Simulation summary

| Compound | System | Functional | Minimum Rh-Rh bond length between adsorbate and surface [Å] | d_min(C–Rh), adsorbate C to surface Rh [Å] | d_max(Rh-C) within the adsorbate [Å] | d_max(C-C) within the adsorbate [Å] |
|---|---|---|---|---|---|---|
| Rh(cod)Cp adsorbed on Rh(211) precovered with 1.1 (Cp) per nm² | 1.78 nm² cell, cod: 1,5-cyclooctadiene | rev-vdW-DF2 | 2.68 | 2.03 | 2.23 | 1.54 |